Computed values

| compound | case | theory | remark | result |
|---|---|---|---|---|
| amorphous InGaZnO4 with a low mass density of 4.75 g cm⁻³ | O atom (neighbours Ga at 1.87 Å (which has 4 O), Ga at 1.88 Å (4 O), Zn at 1.91 Å (4 O)), quenched structure 5, no defects, broadening of 1 eV, energy axis shifted so the ZnO peak matches experiment | r2SCAN with half a core hole | such values missed their lab check; a learned potential made the glass | onset of the O K-edge absorption (where the cross-section reaches 0.25 Mb) 532.72 eV; centroid of the O K-edge absorption (over 528 to 548 eV) 539.17 eV; peak energy of the O K-edge absorption (1st of 2 peaks) 535.6 eV; peak energy of the O K-edge absorption (2nd of 2 peaks) 537.8 eV |
| amorphous InGaO_x (In/Ga = 1/2) | O atom (neighbours In at 1.99 Å (which has 4 O), In at 2.02 Å (5 O), Ga at 2.05 Å (5 O); 2.85 Å from the defect) at an O vacancy (charge +2; the missing O was bonded to 1 In and 2 Ga; nearest metals Ga at 2.4 Å, In at 2.5 Å, Ga at 2.5 Å, In at 3.1 Å and Ga at 3.6 Å), smeared by 1 eV, energy axis anchored to the peak position measured for ZnO | LAK with a full core hole on r2SCAN geometries | such values missed their lab check; a learned potential made the glass; includes a lasting rearrangement of the glass | onset of the O K-edge absorption (where the cross-section reaches 0.25 Mb) 530.35 eV; centroid of the O K-edge absorption (over 528 to 548 eV) 538.71 eV; peak energy of the O K-edge absorption (1st of 4 peaks) 533.4 eV; peak energy of the O K-edge absorption (2nd of 4 peaks) 538.3 eV; peak energy of the O K-edge absorption (3rd of 4 peaks) 540.2 eV; peak energy of the O K-edge absorption (4th of 4 peaks) 543.3 eV |
| amorphous GaZnO_x (Ga/Zn = 1/5) | O atom (neighbours Ga at 1.83 Å (which has 4 O), Zn at 1.96 Å (4 O), Zn at 1.99 Å (4 O), Zn at 2.44 Å (5 O)), quenched structure 7, no defects, broadening of 1 eV, energy axis shifted so the ZnO peak matches experiment | r2SCAN with half a core hole | such values missed their lab check; a learned potential made the glass | onset of the O K-edge absorption (where the cross-section reaches 0.25 Mb) 531.96 eV; centroid of the O K-edge absorption (over 528 to 548 eV) 538.91 eV; peak energy of the O K-edge absorption (1st of 4 peaks) 534.5 eV; peak energy of the O K-edge absorption (2nd of 4 peaks) 536.6 eV; peak energy of the O K-edge absorption (3rd of 4 peaks) 539.0 eV; peak energy of the O K-edge absorption (4th of 4 peaks) 545.4 eV |